Simulation summary

Formula & Space group & System & Theory & Remark & Result \\
\hline
otherwise H-covered Si(110) & - & band of the antisymmetric Sn-H stretch of SnH3 bonded to Si (one mode per cell) at the reacting site after the step SnH4(g) → SnH3* + H* (at two bonded surface atoms (bare Si and bare Si)), 1.3 nm² cell & PBEsol & the product may have lower forms & harmonic vibrational frequency 1855 cm^-1 \\
bare Co(0001) & - & reaction WCl4* → WCl3* + Cl* (further dissociation; following WCl5 → WCl4* + Cl*; the grafted W is bonded to four Co of the surface), 0.84 nm² cell & RPBE//r2SCAN+rVV10 & not checked against measurements & activation energy E_a 0.20 eV; reverse barrier (largest rise from a minimum to a saddle) 0.34 eV \\
wurtzite GaN with Ca on 4.17% of the cation sites and Ge on 4.17% of the cation sites & - & stress-free, one quasi-random Ga44Ca2Ge2N48 cell, lowest unconstrained path found for polarization reversal in 48 formula units & PBEsol & not checked against measurements & ferroelectric switching energy barrier 104.3 meV per formula unit \\
Mg substituting for Al at the Σ5 (310)[001] symmetric tilt grain boundary in θ-CuAl2 & - & 1.1 at/nm² of solute & PBEsol & not checked against measurements; may include another fault beside the boundary & energy of segregation from the same kind of site in bulk CuAl2 to the most stable site (negative if bound) -0.38 eV \\
adsorbate-free β-Ga2O3(010) & - & surface Ga atom (bonded to 3 O, and to F of the adsorbate; 0.1 Å below the adsorbate-free surface's top heavy atom) beside reacted SiF4 (split into F3Si (on Ga and O) and F (on Ga)), adsorbed at an areal density of 0.73/nm² & HSE06 ΔSCF on r2SCAN+rVV10 geometries & its lab check passed, but had no case like this; the surface is metastable, as it has a lower form; other products may be lower & Ga 2p3/2 BE shift from the substrate signal 0.15 eV \\
bare monoclinic HfO2(001) & - & surface Hf atom (bonded to 5 O, and to Cl of the adsorbate; 0.6 Å below the adsorbate-free surface's top heavy atom) beside intact adsorbed HfCl4, coverage 0.95 per nm² & r2SCAN+rVV10 & the surface is metastable, as it has a lower form; partly dissociated, with a bond stretched by over 18%; a bond of the surface opens & smallest bonded Hf–O distance 1.95 Å; d_max(Hf–O) 2.47 Å; interatomic distance of the Hf-Cl bond (substrate to adsorbate) 2.57 Å \\
α-Ga2O3 (R-3c) with Mo on 6.25% of the Ga sites (2.6×10²¹ cm⁻³) & - & periodic array of neutral dopants, at the undoped r2SCAN lattice, no spin-orbit coupling & LAK on r2SCAN geometries & not checked against measurements & band centre of the minority-spin Mo d states in the conduction band above the VBM 5.96 eV; onset of the minority-spin Mo d-derived conduction-band states above the VBM 5.72 eV; upper edge of the minority-spin molybdenum d level in the conduction band above the valence-band maximum 6.15 eV; occupancy of the minority-spin Mo d level in the conduction band 0.0 %; on-site Mo contribution to the minority-channel Mo d state in the conduction band 78 % \\
a-InGaO (In:Ga = 1:2) & - & O atom (bonded to 3 Ga at 1.91 to 2.00 Å), no defects, quench #3 & LAK on r2SCAN geometries & such values missed their lab check; a learned potential made the glass & nuclear quadrupole coupling constant C_Q of ¹⁷O 5.23 MHz \\
the reaction N2H4* → 2 NH2* on Mo(110) precovered with 1.7 C6H6 per nm² & - & 1.75 nm² cell & harmonic transition-state theory on rev-vdW-DF2 & this method missed its lab check on clean surfaces' barriers & log10 of the forward rate constant in s⁻¹ at 200 °C 11.7; log10 of the forward rate constant in s⁻¹ at 300 °C 12.0; log10 of the forward rate constant in s⁻¹ at 400 °C 12.2; log10 of the site-normalized backward rate constant in s⁻¹ at unit coverages, 300 °C -13.5 \\
gaseous SeMe(NiPr2) & - & name: (diisopropylamido)(methyl)selenium & ωB97X-D3(BJ) & - & q_Hirshfeld(Se) 0.08 e; Hirshfeld (stockholder) charge of the coordinated methyl group 0.00 e; Hirshfeld charge of the NiPr₂ ligand -0.08 e \\
O vacancy with added NH near the interface of SiO2 on Si(001) (model 2) & - & distance from interface 1 into the amorphous SiO2: 1.4 Å & HISS & one site in one model; not checked against measurements & passivation reaction energy (negative = exothermic) with N2 and H2 molecules as reservoirs, E_F at mid-gap of Si -2.48 eV; energy of passivation by NH3 with release of H2 (exothermic if negative), Fermi level at mid-gap of silicon -1.25 eV \\
otherwise clean InAs(110) & - & reaction Cl* + H* → HCl(g) (recombinative desorption) at two top atoms that face each other across a trough (In-Cl and As-H), 1.57 nm² cell & r2SCAN+rVV10 & - & Bader net atomic charge on the reacting In atom, transition state 0.87 e; Bader net atomic charge on the reacting As atom, transition state -0.73 e; Bader net atomic charge on the reacting H atom, transition state 0.28 e; Bader net atomic charge on the reacting Cl atom, transition state -0.50 e \\
A-type lanthanum oxide & - & C-on-O substitution, N↑ − N↓ equivalent to 0 μB at q = +6 and 1 μB at q = +5, higher-lying local minimum at q = +5 & r2SCAN & it has rearranged away from the named sites; one charge is never the lowest (negative U); an unsure charge correction; one vibration describes it poorly; such values missed their lab check & dimensionless Huang–Rhys coupling constant S for the defect relaxing in charge state +6 from its charge +5 geometry 47; effective vibrational energy ħΩ of the charge +6 state along the +6/+5 configuration coordinate 16 meV; dimensionless Huang–Rhys coupling constant S for the defect relaxing in charge state +5 from its charge +6 geometry 48; effective vibrational energy ħΩ of the charge +5 state along the +6/+5 configuration coordinate 18 meV; emission FWHM at 0 K for electron capture in charge state +6 0.38 eV \\
the gas-phase ligand exchange Ti(CH3)3Br + Al(CH3)3 → Ti(CH3)4 + Al(CH3)2Br & - & - & CCSD(T)//ωB97X-D3(BJ) & not checked against measurements & heat of reaction ΔH at 298 K 36.0 kJ mol⁻¹ \\
monoclinic zirconia & P21/c, no. 14 & C-on-O substitution, 3-fold Zr-coordinated O site, mean distance 2.09 Å, total magnetic moment 0 μB for q = +6 and 1 μB for q = +5 & r2SCAN & it has rearranged away from the named sites; one charge is never the lowest (negative U); an unsure charge correction; such values missed their lab check & lattice relaxation energy in charge state +6, starting from the relaxed structure of charge state +5 1.99 eV; dimensionless Huang–Rhys coupling constant S for the defect relaxing in charge state +6 from its charge +5 geometry 39; effective vibrational energy ħΩ of the charge +6 state along the +6/+5 configuration coordinate 48 meV; effective vibrational energy ħΩ of the charge +5 state along the +6/+5 configuration coordinate 50 meV \\
Hf–N bond scission by H3PO4(aq) in the Hf(OH)3-NHHf(OH)3 cluster model of an oxidized Hf nitride surface & - & explicit solvation by 3 further H2O, 1 mol dm⁻³ etchant, mechanism in which the metal first coordinates the new ligand & ωB97M-V/C-PCM//B3LYP-D4 & this method missed its lab check; no saddle was found, so a constrained structure stands in for it; includes the metal's uptake of water; the metal may hold too few waters; forms with a further bridge, which can be much lower, were left out & Gibbs free energy of TS3 (Hf-N bond cleavage) relative to the separated reactants at 25 °C -195.3 kJ mol⁻¹ \\